HfBr4 adsorbed on β-Si3N4(0001) with 6.0 F and 6.0 NH per nm², coverage 0.67 per nm², intact by ωB97M-V//r2SCAN+rVV10 (remark: not checked against measurements) => adsorption energy (negative if bound) -0.71 eV
HexSH adsorbed on amorphous SiO2 with 4.1 OH per nm², molecular adsorption, coverage 0.69 nm⁻² by RPBE-D3//r2SCAN+rVV10 (remark: the same calculation in r2SCAN+rVV10 missed its lab check; one small patch, and a learned potential made the glass; the surface is metastable, as it has a lower form) => adsorption energy (negative if bound) -0.98 eV